Calculated properties

Within r²SCAN with HSE06 band edges, interstitial Cr in rhombohedral YOF [R-3m] (remark: a lower state may be missing; less sure for a partly filled d or f shell; an unsure finite-size correction; the host's gap may be too narrow) is found to have a transition level above valence band (+3/+2) of 2.74 eV and a transition level below conduction band (+3/+2) of 3.90 eV.
An ordered monolayer of the thiol C6H6S (R-SH → RS* + H*, R = phenyl, H* on a surface anion) on bare hexagonal La2O3(0001) (2.99 molecules per nm², 2 per cell) was studied in rev-vdW-DF2 (remark: not checked against measurements; includes a rearrangement of the surface), where its reaction energy per molecule (from the uncoated surface and the gas, negative if favourable) equals -1.53 eV and its reaction energy per area (from the uncoated surface and the gas, negative if favourable) equals -4.6 eV/nm².
Within a mean-field microkinetic model on rev-vdW-DF2 (worse than guessing on published processes), thermally activated ALD of MoSi$_{2}$ on the silicon-terminated (10$\bar{1}$1) plane of its hexagonal form, dosing MoCl$_{4}$ and then Si$_{2}$H$_{6}$ (doses: 10 Pa for 2 s then 100 Pa for 10 s, with 5 s purges) (remark: this model missed its lab check; some by-products' volatility is assumed; saturation is unsure, as dense layers rebuild the surface; self-limited growth; the amount may depend on the film's assumed reach) is found to have a net Mo growth per cycle (300 °C) of 14 atoms/nm², a net Si growth per cycle (300 °C) of 28 atoms/nm², a net Mo growth per cycle (400 °C) of 16 atoms/nm² and a net Si growth per cycle (400 °C) of 32 atoms/nm².
the polar o-phase of ZrO$_{2}$ (Pca2₁) ((011) film at +1% biaxial strain, uniform polarization reversal with oxygen crossing the cation planes, through Pbcm) was studied in DFT (LDA) (remark: not checked against measurements), where its switching barrier equals 135.4 meV per formula unit and its spontaneous polarization (half the charge switched along c) equals 67.0 μC/cm².
a rearranged bare (0001)-oriented beta-Si$_{3}$N$_{4}$ surface after adsorbing 12.0 × 10¹⁴ Cl atoms/cm² (1.50 nm² cell) was studied in r²SCAN+rVV10 (remark: a rebuilt layer, which a real surface needn't reach; from a provisional projection), where its mean ICOHP of the intact back bonds to N before the modification (lifted surface Si bonded to 2 Cl of the added atoms) equals -6.85 eV and its mean ICOHP of the intact back bonds to N after the modification (lifted surface Si bonded to 2 Cl of the added atoms) equals -7.31 eV.
Within DFT-r2SCAN, the O–N complex (O$_{\mathrm{i}}$–N$_{\mathrm{Ge}}$) in diamond-cubic germanium (at the measured lattice, charge 0, C1 symmetry, local vibrational mode: the 2nd highest of 4) (remark: the cell may be too small) is found to have an isotope shift of the harmonic wavenumber (¹⁸O in place of ¹⁶O at the defect's O) of -1.0 cm-1 and an isotope shift of the harmonic wavenumber (¹⁵N in place of ¹⁴N at the defect's N) of -19.3 cm-1.
Within DFT-r2SCAN, Cl_i defect in amorphous In-Ga-Zn oxide, cation ratio In:Ga:Zn = 2:1:2 (at a site where it rests at charge -1 as a chloride ion, with Cl bonded to Zn at 2.57 Å, Ga at 2.60 Å, Zn at 2.63 Å, In at 2.66 Å, In at 2.98 Å, Fermi level at the conduction band minimum, against ½Cl2) (remark: a learned potential made the glass; not checked against measurements; one site in one model) is found to have a formation energy (charge -1) of -0.50 eV.
Tc at the Al position in corundum (alumina) (charge 0, spin 1, about C1 symmetry, nucleus: Tc with 6 O at 2.00 to 2.06 Å, part of the defect and with the most spin) was studied in PBEsol on HSE06 geometries, where its net spin on the atom (in its Voronoi cell) equals 1.554 electrons.
The etch step (*Si)2(*SiH)SiF + HF(g) → (*Si)(*SiH)SiF2 + *SiH (HF breaking the Si-Si back bond; doped with P; P in place of a subsurface Si, two bonds from the site) on Si(100)-(2×1):H with one H per dimer atom (1.18 nm² cell) was studied in transition-state theory on rev-vdW-DF2//r²SCAN+rVV10 (remark: r2SCAN+rVV10 missed its lab check on barriers; a state is metallic, and so sensitive to the k-mesh; for very heavy doping, and the dopant's effect is uncertain by about 0.1 eV), where its log10 of the rate of crossing the barrier in s⁻¹ (from the gas at 1 Torr, per free site, 25 °C) equals -14.4, its log10 of the rate of crossing the barrier in s⁻¹ (from the gas at 1 Torr, per free site, 250 °C) equals -6.8, its log10 of the rate of crossing the barrier in s⁻¹ (from the gas at 1 Torr, per free site, 600 °C) equals -2.7, its log10 of the rate constant of crossing the barrier in s⁻¹ (from the adsorbed state, 25 °C) equals -10.3, its log10 of the rate constant of crossing the barrier in s⁻¹ (from the adsorbed state, 250 °C) equals -0.5 and its log10 of the rate constant of crossing the barrier in s⁻¹ (from the adsorbed state, 600 °C) equals 4.8.
Zn$_{2}$SnO$_{4}$ (P$_{4122}$):Zr_Zn 12.5%, 3.1×10²¹ cm⁻³ (periodic array of neutral dopants, site beside 4 O, at the undoped r2SCAN lattice, site symmetry 1, no spin-orbit coupling) was studied in LAK on r²SCAN geometries (remark: not checked against measurements; the host is distorted throughout the cell; another form is close in energy, and other methods may prefer it), where its calculated mean energy of the impurity band in the gap (above the valence band edge) equals 1.68 eV, its calculated bottom of the impurity band in the gap (above the valence band edge) equals 1.19 eV, its calculated top of the impurity band in the gap (above the valence band edge) equals 1.89 eV, its filling of the impurity band in the gap equals 100 %, its share on Zr of the impurity band in the gap equals 6 % and its share on Zr's neighbors of the impurity band in the gap equals 8 %.
Within DD-PBE0 on HSE06 geometries, Sc on Hf's site in HfO2 [Pca21] (charge 0, spin 1/2, about C1 symmetry, nucleus: Sc with 7 O at 2.11 to 2.31 Å, part of the defect, 2.16 Å from the atom with the most spin) (remark: a lower, rearranged state exists; the electron may be partly the host's own) is found to have a net spin on the atom (in its Voronoi cell) of -0.011 electrons.
The reaction Si-H + HCl → Si-Cl + H2 of one molecule with one Si-H bond in silicon (amorphous, hydrogenated, 10 at.% H, cell formula H$_{12}$Si$_{108}$) (at one 1.49 Å bond picked as typical, with the attacked Si bonded to 2 H and 2 Si, and the leaving H to 1 Si) was studied in r²SCAN+rVV10 (remark: not checked against measurements; a learned potential made the glass; some cells of the glass have a lower form), where its energy of the molecule beside the bond before it reacts (relative to the free gas and the empty glass) equals 1.51 eV.
Within DFT-HSE06, N on B's site in h-BN [P63/mmc] (net spin 0 μB at charge +2 and 1 μB at charge +1) (remark: such energies were too low in their lab check) is found to have a vertical emission energy if radiative (electron capture at charge +2) of 4.83 eV and a vertical photoionization energy (hole release from charge +2) of 0.71 eV.
Within DFT-r2SCAN, Hf migration by the vacancy mechanism in Ru2Al3 [I4/mmm] (starting from Hf on Ru's site and a vacancy of Ru, whose lowest pair has Hf moved to Al's site) (remark: not checked against measurements; the host rearranges differently round the pair and the lone vacancy) is found to have a solute-vacancy binding energy (positive if they attract) of 0.28 eV.
the aqueous cleavage of the Si-Sb bond of SiH2(OH)-SbH2 (a cluster model of antimony-doped silicon) by F⁻ with NH4⁺ (3 further explicit waters, etchant at 1 mol/L, its parts already together, associative path) was studied in ωB97M-V/C-PCM//B3LYP-D4 (remark: this method missed its lab check), where its Gibbs energy of the reactant complex relative to the separated reactants (25 °C) equals 25.3 kJ/mol, its Gibbs energy of the first intermediate relative to the separated reactants (adduct, 25 °C) equals 13.0 kJ/mol, its Gibbs energy of the second intermediate relative to the separated reactants (with the bond broken and a new group on the center, 25 °C) equals -5.0 kJ/mol, its Gibbs energy of the third transition state relative to the separated reactants (H transfer, 25 °C) equals 13.5 kJ/mol and its Gibbs energy of the product complex relative to the separated reactants (25 °C) equals -47.3 kJ/mol.
An O atom (neighbours Zn at 1.95 Å (which has 4 O), Zn at 1.99 Å (4 O), Zn at 2.08 Å (4 O), In at 2.27 Å (6 O)) in amorphous In-Ga-Zn oxide (In:Ga:Zn = 2:1:3) (defect-free, quenched sample 1, 1 eV broadening, energy scale calibrated to ZnO's measured peak) was studied in r²SCAN with half a core hole (remark: such values missed their lab check; a learned potential made the glass), where its onset of the O K-edge absorption (where the cross-section reaches 0.25 Mb) equals 531.51 eV, its centroid of the O K-edge absorption (over 528 to 548 eV) equals 538.50 eV, its peak energy of the O K-edge absorption (1st of 3 peaks) equals 533.3 eV, its peak energy of the O K-edge absorption (2nd of 3 peaks) equals 536.9 eV and its peak energy of the O K-edge absorption (3rd of 3 peaks) equals 540.4 eV.